Simulation summary

Formula  Case  Theory  Remark  out-of-plane E-field in the film (negative if depolarizing) [MV/cm]
short-circuited SrRuO3/PbTiO3/SrRuO3 (001) capacitor with a tetragonal P4mm film and SrO-terminated electrodes  13 cation planes thick, ending in TiO2, cubic perovskite SrRuO3 strained to fit the film, abrupt single-domain model, polarity named as it started  TASK on r2SCAN+rVV10 geometries  not checked against measurements; the film lost most of its polarization as it relaxed; sensitive to spin  -2.5
short-circuited RhAl(110)/wurtzite AlN(0001)/RhAl(110) capacitor  8 cation layers thick, CsCl-type RhAl strained to match the film, abrupt interfaces, single domain  PBEsol on r2SCAN+rVV10 geometries  not checked against measurements; the electrode is strained by up to 6.4%; sensitive to the k-mesh  -0.9
shorted MIM capacitor with a wurtzite Al0.67Sc0.33N(0001) dielectric and Pt(111) electrodes  8 cation planes thick, ordered alloy with zigzag chains of the rarer cation, fcc Pt strained to fit the film, abrupt single-domain model, with Mg in place of all the outermost cations at its top interface, polarized away from the top interface  LDA on r2SCAN+rVV10 geometries  not checked against measurements  -0.1
wurtzite-phase Al0.67Sc0.33N (0001) layer between two grounded Ti-terminated TiN (111) contacts  8 cation layers thick, ordered alloy with minority cations in zigzag chains, rock-salt TiN strained to match the film, abrupt interfaces, single domain  PBEsol in Quantum ESPRESSO on r2SCAN+rVV10 geometries  not checked against measurements; the electrode is strained by up to 5.6%  5.5